Computed values

1. gaseous Ir(O2CH)3⁺, doublet, cation of: tris(formato)iridium: ωB97X-D3(BJ) Ir Hirshfeld charge 0.69 e, Hirshfeld charge on each formato ligand 0.10 e, spin population (Hirshfeld) of the iridium atom 0.83, Hirshfeld spin population on each formato ligand 0.06
2. isolated slab with 8 metal-atom layers built from bulk ferroelectric Pca21 Hf0.5Zr0.5O2 in the (110) orientation, polar axis c, Hf and Zr in alternate planes, with 4 H2O taken up on each face per 37 Å² cell: r²SCAN+rVV10 (remark: not checked against measurements) normalised mid-film polar displacement δ/δ_bulk along the bulk displacement direction 95 %, in-plane polar displacement of cations relative to anions at the film centre (magnitude) 0.274 Å, unsigned cation–anion polar displacement along the film normal at mid-thickness 0.000 Å